DFT results

DFT (r2SCAN) run on Co_Ni at the Σ5(310)[001] STGB in NiAl (CsCl structure), solute coverage of 1.29 nm⁻² (remark: the solute's site lies off the boundary plane) finished: shortest Co-Al distance = 2.41 Å, shortest Co-Ni distance = 2.78 Å, expansion normal to the boundary, relative to the clean one = 0.00 Å
DFT (r2SCAN) run on cobalt substituted on the Cu sublattice at the symmetric (101)[010] tilt grain boundary in θ-CuAl2, solute coverage of 1.08 nm⁻² (remark: a lower structure of the clean boundary exists) finished: shortest Co-Al distance = 2.32 Å, shortest Co-Cu distance = 2.42 Å, expansion normal to the boundary, relative to the clean one = -0.01 Å